Simulation summary

vdW-DF gives a neutral Sb vacancy in a sheet of Cu2Sb2Se5 (36-atom cell, from the pure elements) (remark: doubtful: it includes the strain energy of another functional's geometry) a formation energy E_f of 0.6 eV.
r2SCAN meta-GGA gives a neutral As vacancy in CaSnAs2O8 (space group C2/m) (48-atom cell, from the pure elements) a formation energy E_f of 8.4 eV.
PET-OMat-S (machine-learned potential) predicts that neutral antisite Ti on the Ni sublattice (site 2 of 3) in TiPt₄Ni₃Si₈ (space group Pm, No. 6) (supercell size: 32 atoms, reference: pure elements) has a formation energy E_f of -0.1 eV.
MACE-MPA-0 (machine-learned potential) gives a neutral Ba vacancy (20-fold site) in Ba3Rh7B2 (space group C2/m) (36-atom cell, from the pure elements) a formation energy E_f of 2.1 eV.
HSE06 hybrid DFT predicts that a neutral Zn vacancy in SrZn2InGa (space group I4mm) (25-atom cell, from the pure elements) (remark: doubtful: it includes the strain energy of another functional's geometry) has a formation energy E_f of 0.9 eV.
r²SCAN+rVV10+SOC gives a neutral Pb monovacancy (site 2 of 2) in MgPb₃Sn₂Te₆ (space group P1̄, No. 2) (supercell size: 36 atoms, reference: pure elements) (remark: doubtful: it includes the strain energy of another functional's geometry) a formation energy E_f of 1.4 eV.
OFR2 predicts that a neutral Rh-on-Pd antisite (next to 6 Pd and 6 Rh) in Rh2Pd7 (space group P-31m) (27-atom cell, Pd-rich) (remark: doubtful: it includes the strain energy of another functional's geometry) has a formation energy E_f of -0.1 eV.
PET-OMat-S (machine-learned potential) gives a neutral Mg monovacancy (next to 2 Cu and 10 Mg) in Mg₁₄NbCu (space group P6̄m2, No. 187) (supercell size: 48 atoms, reference: pure elements) a formation energy E_f of 0.8 eV.